Simulation summary

1. GeH₄ on hydroxylated anatase TiO₂(001) with 4.7 terminal OH per nm², intact molecule, surface coverage 0.78 nm^-2: ωB97M-V//r2SCAN+rVV10 (remark: not checked against measurements; the real surface's reconstruction is left out) adsorption energy (negative if bound) -0.29 eV
2. a 6-atom Mo cluster on Si(111), with one CH3 on each top Si atom, lowest form found, unreacted with the surface: r2SCAN+rVV10 (remark: this method missed its lab check; rests on an intact structure that is metastable against reacting with the surface) E_f/atom, referenced to the bulk metal 3.20 eV, cohesive energy per atom of the adsorbed cluster, including its bonding to the surface, vs. free atoms (positive = bound) 2.79 eV, splitting energy into 4-atom + 2-atom adsorbed clusters 5.22 eV, splitting energy into 3-atom + 3-atom adsorbed clusters 6.93 eV
3. clean α-Al₂O₃(0001) surface, C atom (bonded to N and 2 C; C-N 1.35 Å, C-C 1.40 to 1.41 Å) of intact adsorbed benzotriazole, coverage 0.73 × 10¹⁴ cm⁻²: PBEsol ΔSCF on r2SCAN+rVV10 geometries (remark: its lab check passed, but had no case like this) C 1s BE (vs. E_vac of the adsorbate-free surface, one-point calibration to experiment) 291.36 eV
4. a shorted capacitor of wurtzite Al0.67Sc0.33N (0001) between SrO-ended SrMoO3(001) electrodes, 8 cation planes thick, ordered alloy with zigzag chains of the rarer cation, cubic perovskite SrMoO3 strained to fit the film, abrupt single-domain model: r2SCAN+rVV10 (remark: this method missed its lab check; an electrode reconstructed; sensitive to spin; carriers spilled into the film in r2SCAN+rVV10, so barriers and fields reflect a pinned band edge, not the interface; includes any change in the interface's bonding) ΔΦ_B for electrons (P away from electrode − P toward electrode) 2.76 eV, electron barrier change ΔΦ_n upon switching, scaled to the thick-film limit (polarization away from the electrode minus toward it) 4.75 eV, effective screening length λ_eff 0.198 Å
5. c-indium sesquioxide, substitutional Cu impurity at the In site (Cu_In), at the In site with 6 O neighbors (average distance 2.19 Å), spin moment 2 μB in the 0 charge state and 1 μB in the -1 charge state, with the 0 charge state in a metastable structure: r2SCAN (remark: the host also self-traps holes; such energies were too low in their lab check) vertical transition energy for radiative hole capture, initial charge state -1 0.59 eV
6. (110) surface of molybdenum with a 2×1 superstructure of oxygen in threefold hollows at half-monolayer coverage, Ga atom (in C4H10Ga; bonded to 2 C, and to 2 O of the surface) of reacted GaEt3 (split into C4H10Ga (on O) and C2H5 (on Mo)), coverage 0.89 × 10¹⁴ cm⁻²: PBEsol ΔSCF on r2SCAN+rVV10 geometries (remark: its lab check passed, but had no case like this; its calibration, in a metal, may not carry over; other products may be lower) Ga 2p3/2 core-electron binding energy (CEBE) from E_F on a scale anchored to one measured line 1117.16 eV
7. rhodium aluminide (Pm-3m), O atoms randomly occupying interstitial sites, defect-to-lattice-site ratio 6.1:100: PBEsol typical nearest-neighbour O–O separation 3.63 Å, typical separation of O from its nearest Al neighbour 1.80 Å, typical separation of O from its nearest Rh neighbour 2.07 Å, typical nearest-neighbour Al–Al separation 2.91 Å, typical separation of Al from its nearest Rh neighbour 2.48 Å, typical nearest-neighbour Rh–Rh separation 2.92 Å
8. gas-phase ion-pair formation e⁻ + Rh(allyl) → Rh⁺ + allyl⁻ + e⁻: ωB97M-V//ωB97X-D3(BJ) (remark: not checked against measurements; unsure, as CCSD(T) disagrees; an atom's spin-orbit lowering may be too small) thermodynamic energy threshold E_thr at 0 K 9.67 eV
9. OH-terminated α-cristobalite SiO₂(101) bearing 4.9 single Si–OH groups per square nanometer, Hf atom (in C10H25HfN2O; bonded to O and 2 N, and to 2 O of the surface) of the adsorbed product of the step O-Hf(NEtMe)3* + tBuOH → O-Hf(NEtMe)2(OtBu)* + HNEtMe (earlier: Hf(NEtMe)4 binds at O-H and loses NEtMe as HNEtMe), coverage 0.61 × 10¹⁴ cm⁻²: PBEsol ΔSCF on r2SCAN+rVV10 geometries (remark: not checked against measurements; the product may have lower forms; less sure for a transition metal in a compound) ΔBE(Hf 4f7/2) vs. Hf bonded to 4 N in Hf(NEtMe)4(g) 0.93 eV
10. O vacancy in a stack of orthorhombic Hf0.5Zr0.5O2 between W(001) electrodes, 9.0 Å from the surface atomic plane of the electrode at interface 2, on an orthorhombic Hf₀.₅Zr₀.₅O₂ site coordinated to 1 Hf and 2 Zr, areal concentration 7.5×10¹³ cm⁻²: LAK (remark: one site in one model; another charge is nearly as low) defect charge q for the Fermi level at that of the electrode 2 e, electron transfer to the electrode from the defect (QTAIM/Bader), number of electrons 0.44
11. the aqueous cleavage of the B-N bond of B(OH)2-NHB(NH2)2 (a cluster model of boron nitride) by HF, 3 further explicit waters, etchant at 1 mol/L, associative path: ωB97M-V/SMD//B3LYP-D4 (remark: this method missed its lab check; the change with temperature is unreliable) maximum Gibbs energy rise from the reactants or any minimum to a later transition state at 80 °C 69.7 kJ/mol, common logarithm of the transition-state theory (TST) rate per bond per second in 1 molar etchant at 80 °C 2.6
12. cyclo[CCH(O)CH2CH2CCHCH2CH] adsorbed on Ru(0001): optB88-vdW//rev-vdW-DF2 (remark: the same calculation in rev-vdW-DF2 missed its lab check) formation energy relative to H₂O(g), CH₄(g) and H₂(g) 7.15 eV